Ti at the Σ11 (332)[1-10] symmetric tilt grain boundary in fcc Al (substituting for Al 0.6 Å from the boundary plane, one solute atom per 1.12 nm²) was studied in r²SCAN (remark: this method missed its lab check; may depend on the cell's size), where its solute segregation energy, referenced to a substitutional site in bulk Al (negative values favour segregation) equals -0.04 eV.